{"compound": "α-cristobalite SiO2(101) with a single-silanol density of 4.9 nm⁻²", "system": "band of the O-H stretch of OH bonded to Si (one mode per cell) at the reacting site before the step Zn-O-H* + HfCl4 → Zn-O-HfCl3* + HCl (earlier: ZnMe2 binds at O-H and loses Me as CH4, then H2O replaces the grafted group's Me with OH, releasing CH4), cell area 1.6 nm²", "method": "r2SCAN+rVV10", "remark": "such values missed their lab check in r2SCAN+rVV10", "ω_harm [cm-1]": 3786, "band position with Morse anharmonic correction [cm-1]": 3598, "vibrational wavenumber in the harmonic approximation with hydrogen exchanged for deuterium [cm-1]": 2757}